{"formula": "the second transition state in the aqueous cleavage of the In-O bond of In(OH)2(H2O)-OIn(OH)2(H2O) (a cluster model of In2O3) by HF2⁻ with NH4⁺", "case": "3 further explicit waters, etchant at 1 mol/L, its parts already together, a path on which the metal first binds the new group; at this point: In-F forms", "xc": "ωB97M-V/SMD//B3LYP-D4", "In-O Wiberg bond order (bond to the leaving group)": 0.40, "intrinsic atomic orbital charge on the central In [e]": 1.57, "intrinsic atomic orbital charge on the leaving O [e]": -0.91, "In-F Wiberg bond order (forming bond)": 0.14}